Calculated properties

[r²SCAN+rVV10] amorphous Al2O3 with 7.2 OH per nm², full inhibitor layer of trimethoxy(phenyl)silane (bound by SiPh(OMe)3 + H* → SiC8H11O2* + CH4O), 1.11 nm² cell, 1.8 molecules per nm² (remark: one patch of a glass that a learned potential made; sensitive to the site; the full layer is bonded otherwise than a lone molecule; the slab has a lower form): mean length of the Si-O bonds to the surface = 1.59 Å, mean Bader charge of a molecule's largest adsorbed fragment = 0.83 e, change in the cell's dipole moment from the uninhibited surface (positive if its positive end points outward) = -0.03 e Å